Calculated properties

| formula | symmetry | case | theory | remark | result | experimental value |
|---|---|---|---|---|---|---|
| Ti:HfO₂ in the antipolar Pbca phase, 6.25 cation% Ti | - | +1% biaxial strain relative to the polar phase's (111) plane, lowest-energy orientation for this phase, one Hf₃₀Ti₂O₆₄ SQS cell | r2SCAN+rVV10 | not checked against measurements | energy relative to the polar Pca21 film -9.2 meV per formula unit | - |
| the aqueous conversion of [NbO(C3H2O4)(OH)(H2O)2] (distorted octahedral, singlet, ligand bound by 2 carboxyl O) to [NbO(C3H3O4)(OH)2(H2O)2] (octahedral, singlet, ligand bound by 1 carboxyl O, protonated at carboxyl O) | - | balanced by liquid water; ligand, in any protonation state: malonate | ωB97M-V/SMD//B3LYP-D4 with no outer waters | not checked against measurements | standard Gibbs energy change at 25 °C 1.0 kJ/mol | - |
| single silicon vacancy near the boundary between SiO₂ and (001) Si₀.₇₅Ge₀.₂₅ epitaxially strained to Si | - | 0.6 Å into Si₀.₇₅Ge₀.₂₅ from interface no. 2, site having 2 O and 2 Si atoms as bonding partners | HSE | one site in one model | net spin moment (charge state -2) 0.00 μB; shortest distance across the vacancy, O-Si (charge state -2) 1.64 Å | - |
| hydroxylated α-Al₂O₃(0001) surface with 15.3 bridging OH groups per nm² | - | band of the Al-O stretch of OH bonded to two Al (mixed with the bend of OH bonded to two Al; motion of the slab's own bonds; the higher in wavenumber of 2 such; one mode per cell) at the reacting site after the step O-H* + MoOCl4 → O-MoOCl3* + HCl, 1.4 nm² surface cell | r2SCAN+rVV10 | not checked against measurements; the product may have lower forms; less sure, as it couples to atoms that were held | infrared intensity (per cell, field normal to the surface) 4.1 km/mol | - |
| a-SiO₂ (4.1 OH/nm²) | - | Cl atom (in a molecule with no bond to the surface; bonded to Hf; accepting 2 H bonds from O) of intact adsorbed HfCp2Cl2, adsorbed at a surface density of 0.69 × 10¹⁴ per cm² | PBEsol ΔSCF on r2SCAN+rVV10 geometries | not checked against measurements; one small patch, and a learned potential made the glass; the surface is metastable, as it has a lower form | core-level Cl 2p3/2 binding-energy shift (relative to Cl bonded to Hf in gaseous HfCp2Cl2) 0.27 eV | - |
| gaseous TaCl(NMe2) | - | name: chloro(dimethylamido)tantalum | ωB97M-V//ωB97X-D3(BJ) | a ground state's spin is unsure; spin-contaminated | ground-state spin multiplicity 2 | - |
| monoclinic hexavanadium tridecaoxide (V₆O₁₃) | C2/m | - | optB88-vdW//rev-vdW-DF2 | not checked against measurements; open d shells are described poorly without a U | energy of formation -2.58 eV/atom | formation enthalpy -1062 kcal/mol (298 K) |
| gas-phase reaction WF4 + H2 → WHF3 + HF | - | - | CCSD(T)//PBE0-D3(BJ) | not checked against measurements | reaction enthalpy at 298 K 116.7 kJ/mol | - |
| gas-phase reaction Sr(thd)2 → Sr(thd) + thd | - | thd: 2,2,6,6-tetramethyl-3,5-heptanedionato | a collision-limit estimate on PBE0-D3(BJ) | not checked against measurements | log10 of an upper bound on the high-pressure rate constant in s⁻¹ (200 °C) -32.0; log10 of an upper bound on the high-pressure rate constant in s⁻¹ (300 °C) -22.6; log10 of an upper bound on the high-pressure rate constant in s⁻¹ (400 °C) -16.0 | - |
| reaction SiOH* → OH* + Si* on Ru/Si-terminated CsCl-type RuSi(110) | - | - | RPBE//rev-vdW-DF2 | no saddle was found on the path | energy of the proposed path's top above the adsorbed reactant 1.48 eV | - |
| rutile germanium oxide | - | Ge-site In, charge state -1, free-carrier scattering neglected, defect concentration 1 × 10²⁰ cm⁻³, directionally averaged | HSE06 (partly with r2SCAN force constants) + T-matrix and Boltzmann transport | the same calculation in r2SCAN missed its lab check on dopants that give free carriers; the defect's scattering is probably a little low | lattice thermal conductivity at 300 K (free paths limited by boundaries to 20 nm) 13.1 W/(m K); lattice thermal conductivity at 300 K (free paths limited by boundaries to 100 nm) 22.1 W/(m K); lattice thermal conductivity at 300 K (free paths limited by boundaries to 1000 nm) 33.0 W/(m K) | - |
| a single Cu adatom at an A step (with a square microfacet), with Ta in every second site of its edge, of Cu(111) | - | - | transition-state theory on RPBE with r2SCAN+rVV10's prefactor | the same calculation in r2SCAN+rVV10 missed its lab check on barriers; the added element's arrangement is assumed; the prefactor is assumed, and may be tenfold off | rate per path of descending the step by exchange (25 °C) 1.3e+10 s⁻¹; rate per path of descending the step by exchange (100 °C) 3.6e+10 s⁻¹ | - |
| monoclinic (P21/c) HfO2 with Lu on 18.8% of the cation sites and compensating vacancies on 4.69% of the O sites | - | stress-free, one quasi-random Hf26Lu6O61 cell | HSE | not checked against measurements | shortest edge of the pseudocubic cell 5.186 Å; middle edge of the pseudocubic cell 5.192 Å; longest edge of the pseudocubic cell 5.330 Å | - |
| Ti(NH₂)Cl₄* → Ti(HCl)(NH)Cl₃* on N/Ti-terminated TiN(100) | - | - | RPBE//rev-vdW-DF2 | this method puts whole depositions too far uphill | reaction energy (each species adsorbed separately) 1.20 eV | - |
| amorphous InGaZnO4 of low density (4.75 g/cm³) | - | O atom (neighbours Ga at 1.83 Å (which has 4 O), Zn at 1.90 Å (3 O), In at 2.10 Å (5 O); 2.88 Å from the defect) at an O vacancy (charge +2; the missing O was bonded to 2 Ga and 1 Zn; nearest metals Ga at 2.5 Å, Ga at 2.9 Å, Zn at 3.0 Å, Ga at 3.6 Å and In at 3.8 Å) | HSE06 on r2SCAN geometries | such values missed their lab check; a learned potential made the glass | quadrupole coupling C_Q of ¹⁷O 6.30 MHz; field-gradient asymmetry η 0.53 | - |
| clean Si(001)-(2×1) surface | - | reaction SiHCl3(g) → SiCl3* + H* (dissociative adsorption) at neighbouring atoms of two dimers in one row (bare Si and bare Si), 2.36 nm² supercell | r2SCAN+rVV10 | - | zero-point correction to the activation barrier (from the adsorbed state) -0.05 eV; zero-point correction to the transition-state energy (relative to the separated reactants) -0.04 eV; zero-point correction to the adsorption energy before reaction 0.01 eV | - |